DFT results

When MgZnS2 (P-4m2) is calculated with HSE06, the calculated bandgap is 3.81 eV.
We ran r²SCAN on a (21-30)-oriented surface of VTiI₆ (P-31m) and found that its surface energy γ is 0.04 J/m².
When CuAu-I AlGaAs₂ is calculated with r²SCAN (remark: no self-trapped carrier was found), the stabilisation energy of the self-trapped hole relative to the delocalised hole is 0.00 eV.
When a (001)-oriented surface of triclinic WCuO₄ (P-1) (slab: large) is calculated with RPBE (remark: relaxed again to a c axis 14% longer than its try's), the adsorption energy of atomic hydrogen at the GGA-RPBE level is -1.31 eV.
We ran DD-RSH-CAM on Al₄SiO₈ (C2/m) and found that its calculated DD-RSH-CAM direct–fundamental gap difference E_g,dir − E_g is 0.05 eV.
When a (100)-oriented surface of In₃S₄ (I-43m) is calculated with r²SCAN, the r2SCAN-calculated energy of nondissociative adsorption of H₂O is -0.54 eV.
We ran r²SCAN on a (1-10)-oriented surface of Sn₇PbBe₈As₁₂P₄ (P1) (remark: may be polar) and found that its surface energy γ is 0.87 J/m².
We ran r²SCAN+rVV10 on a (10-1)-oriented surface of TlSbP₂Se₆ (P2₁) and found that its valence band maximum below the vacuum level is 5.76 eV.
When a (110)-oriented surface of GaAg₂BSe₄ (I-4) is calculated with r²SCAN, the surface energy γ is 0.55 J/m².
When MoNi₇O₁₆ (P-1) is calculated with r²SCAN+U+rVV10, the modulus of rigidity is 47 GPa and the Young modulus is 118 GPa.
When In2SiTe6 (C2/c) is calculated with r²SCAN, the E_form is -0.20 eV atom⁻¹.
When a (001)-oriented surface of CsSbCl₄ (C2/m) is calculated with band alignment in G0W0 (on r²SCAN's bands) (remark: about 0.7 eV more on a face of like energy), the ionization energy (G0W0) is 6.94 eV and the EA (G0W0, most stable surface) is 1.54 eV.